DFT results

## orthorhombic TaMo3 [Immm, no. 71]
PBEsol results
enthalpy of formation: -0.12 eV per atom

## rhombohedral Sc3FeS6 [R-3, no. 148]
PBEsol results
incompressibility: 81 GPa

## LaSiO [R-3m]
vdW-DF2 results
volume per atom: 21.8 Å³ per atom

## hexagonal caesium manganese bromide (CsMnBr3) [P63/mmc, no. 194], +2% biaxial strain in (0001), no Poisson relaxation
PBEsol+U results
remark: not the ground state; doubtful
hole effective mass (harmonic mean over directions): 1.016 m_0